Compound & Symmetry & Case & Method & Result \\
\hline
Co$_{4}$GaGe$_{3}$ & R3, no. 146 & - & r2SCAN meta-GGA & volume 12.2 Å³ per atom \\
ScNi5 & F-43m & - & r2SCAN meta-GGA & energy of formation -0.23 eV per atom \\
V2GaN & P63/mmc & - & r2SCAN meta-GGA & largest atomic moment 0.81 μB; magnetisation 0.00 T; size of the spin polarisation at Fermi level 0.00 %; lead of parallel spins over the best other order -10 meV per magnetic atom \\
PbSiF6 & R-3 & - & r2SCAN meta-GGA & density 5.33 g/cm³; energy above competing phases 22 meV/atom; cohesive energy 4.73 eV/atom \\
MgSn$_{2}$O$_{5}$ (110) surface & Cmcm, no. 63 & - & r2SCAN meta-GGA & surface energy 0.90 J/m² \\
Ti2TaO6 & C2/m & - & r²SCAN+U & volume 10.7 Å³ per atom \\
YCo2B2 & I4/mmm & (001) surface, no spin & r2SCAN meta-GGA & surface energy 2.02 J/m² \\
ordered CdTe$_{0.25}$S$_{0.75}$ (110) surface & Pmn2$_{1}$, no. 31 & - & r²SCAN+rVV10 & surface energy 0.46 J/m² \\
Li$_{2}$Cu$_{5}$Si$_{4}$O$_{14}$ & P-1, no. 2 & - & HSE06 hybrid DFT & net moment 0.00 μB per atom \\
CaLaCoNbO6 & Pc & - & HSE06 hybrid DFT & calculated least direct gap 4.07 eV; density 5.74 g/cm³; energy above competing phases 1 meV/atom \\
Sr$_{5}$Bi$_{2}$Se$_{2}$S$_{6}$ & P-3m1, no. 164 & - & r²SCAN+rVV10 & shear modulus 27 GPa; Young's modulus 68 GPa \\
Zr$_{2}$MoO$_{6}$ & P-1, no. 2 & - & r²SCAN+U & calculated least direct gap 1.52 eV \\
NaSi & C2/c, no. 15 & - & r²SCAN+rVV10 & shear modulus 13 GPa; Young's modulus 32 GPa \\
CaAs$_{2}$P & P-1, no. 2 & - & r²SCAN+rVV10 & volume 22.0 Å³ per atom \\
SrS2 & I4/mcm & - & r2SCAN meta-GGA & volume 24.0 Å³ per atom \\
KBaAlH6 & Pnma & - & r2SCAN meta-GGA & volume 13.8 Å³ per atom \\